First-principles data

ωB97M-V/SMD//B3LYP-D4 gives the first transition state in the aqueous cleavage of the Si-Si bond of SiH(SiH3)F-SiH3 (a cluster model of silicon) by water (3 further explicit waters, in pure water, associative path; at this point: Si-O forms and 2 H transfers) a Si–Si(leaving group) Wiberg bond index of 0.95, an IAO atomic charge at the Si centre of 0.73 e, an IAO charge on the leaving Si of 0.32 e and a Wiberg bond order (WBO) of the forming silicon–oxygen bond of 0.51.
r²SCAN ΔSCF on r²SCAN+rVV10 geometries predicts that a C atom (in a molecule with no bond to the surface; bonded to 3 H and C; one of 2 alike) of intact adsorbed iPrOH on α-cristobalite SiO2(101) with OSiMe3 and OH coverages of 2.4 and 2.4 nm⁻² (coverage = 0.61/nm2) (remark: not checked against measurements; one of several forms of this termination) has a core-level C 1s binding-energy shift (relative to C bonded to 3 H and C in gaseous iPrOH) of -1.04 eV, an initial-state part of the C 1s shift (relative to C bonded to 3 H and C in gaseous iPrOH) of -0.09 eV and a final-state (screening) part of the C 1s shift (relative to C bonded to 3 H and C in gaseous iPrOH) of -0.95 eV.
r²SCAN-D4//ωB97X-D3(BJ) gives the gas-phase dissociation AlEtCl2 → AlCl2 + C2H5 (remark: not checked against measurements) a BDE at 0 K of 3.02 eV.
r²SCAN predicts that interstitial O at the coincidence interface of NiAl(110) with bcc Ta(110) (one solute atom per 0.70 nm², matched at 2:3 surface cells, rotated by 0°, Ta strained by 0.1% and 0.1%) (remark: not checked against measurements; an idealized interface, with no sites tried inside the Ta) has a ground-state-site segregation energy from an interstitial site in bulk NiAl (negative if energetically favourable) of -3.81 eV.
optB88-vdW//rev-vdW-DF2 gives the dissociation of adsorbed CH3NH2 into adsorbed CH2NH2 and H on Ni/Si-terminated NiSi(010) (b < a < c setting) (remark: the same calculation in rev-vdW-DF2 missed its lab check) a transition-state energy relative to the adsorbed reactant of 1.45 eV and an Ea,app (from the gas-phase reactant) of 0.04 eV.
optB88-vdW//rev-vdW-DF2 gives NH* + O* → OH* + N* on Rh(111) (remark: the same calculation in rev-vdW-DF2 missed its lab check) a ΔE‡ from the separately adsorbed reactants of 1.60 eV.
PBEsol predicts that a chromium-on-boron substitution in cubic BAs (q = +1, spin state 2S = 2) (remark: from a small supercell, whose images affect the defect strongly) has a d(Cr–As) for the 4 closest As atoms of 2.28 Å and a spring constant along the Cr–As axis for each of the 4 nearest As atoms of 12.6 eV/Å².
RPBE//rev-vdW-DF2 gives the reaction HCOOH* + O* → HCOO* + OH* on Ru(10-15) (remark: the barrier may be too low, as DFT didn't follow the whole path) a ΔE‡ from the separately adsorbed reactants of 0.40 eV.
r²SCAN + dilute-defect thermodynamics predicts that orthorhombic TiSi (space group Pnma, no. 62) (0.2 at% Ti above stoichiometry) (remark: this method missed its lab check on diffusion in compounds) has an effective activation energy of Si vacancy diffusion along the c axis at 300 °C (formation + migration) of 3.60 eV, an effective activation energy of Ti vacancy diffusion along the c axis at 300 °C (formation + migration) of 7.46 eV, an effective activation energy for divacancy-mediated diffusion along the c axis at 300 °C (formation + migration) of 5.80 eV and an effective activation energy of Si interstitial diffusion along the c axis at 300 °C (formation + migration) of 7.57 eV.
binary-encounter-Bethe (BEB) theory on Hartree-Fock orbitals with an ωB97M-V threshold gives gaseous TaCl4I (name: tetrachloroiodotantalum) (remark: not checked against measurements; Hartree-Fock's electronic state may differ from DFT's) a peak value of the total electron ionisation cross-section Q_ion of 20.1 Å² and an E(σ_max) for electron-impact ionization of 68 eV.
LDA gives a bilayer of MoSSe (S-Mo-Se from the bottom) on MoSSe (Se-Mo-S from the bottom) in AbA CbC stacking (anion positions in capital letters, lowest atomic plane first) (remark: not checked against measurements) an E_VBM − E_vac (top side) of -4.752 eV and a conduction band edge Ec relative to the vacuum level on the upper side of -3.943 eV.
optB88-vdW//rev-vdW-DF2 predicts that AlH3(N(CH3)3) adsorbed on Al/Ni-terminated NiAl(110) precovered with 22.4 Ni per nm² (0.94 nm² of surface per periodic cell) (remark: the same calculation in rev-vdW-DF2 missed its lab check on clean surfaces; a bond is so stretched that an adsorbate may be little more than its pieces; an adsorbed state may be short-lived; it may split as it lands) has an E_ads (negative if bound) of -2.97 eV and an adsorption energy relative to that on the clean surface (positive = destabilized) of -1.14 eV.